{"formula": "cubic CoP (cobalt monophosphide)", "sg": "Fm3̄m", "xc": "LAK", "DOS near EF (about ±0.2 eV) [states/eV per atom]": 0.635, "⟨vF⟩ [10⁵ m/s]": 5.507}
{"formula": "trigonal LiZnSn₂", "sg": "P3̄m1", "xc": "MACE-MPA-0 (machine-learned potential)", "C11 [GPa]": 40.35, "C12 [GPa]": 51.94, "C13 [GPa]": 19.95, "C33 [GPa]": 44.83, "C44 [GPa]": 20.28}